DFT results

With r2SCAN+rVV10 with HSE06 band edges, we obtain for holmium (10-10) [P63/mmc]/magnesium germanium nitride (010) [Pna21] (remark: this method failed a lab check: a barrier's change between two metals on one substrate; 4f levels left out) a Schottky barrier height for electrons of 1.16 eV and a Schottky barrier height for holes of 3.01 eV. With r2SCAN+rVV10 with HSE06 band edges, we obtain for nickel ditelluride (0001) [P-3m1]/potassium lanthanum sulfide (0001) [R-3m] (remark: this method failed a lab check: a barrier's change between two metals on one substrate) a Schottky barrier height for electrons of 3.10 eV and a Schottky barrier height for holes of 0.35 eV.